First-principles data

ZrSi4GeN8 (I-4) was studied in PET-MAD-S 1.6 (machine-learned potential), where its highest zone-centre vibration of the computed cell equals 965.6 cm⁻¹.
The (010) surface of AlH3 (Pnnm) (11.1 Å film) was studied in DFT-r2SCAN (remark: doubtful: it includes the strain energy of another functional's geometry), where its surface energy equals 0.53 J/m2.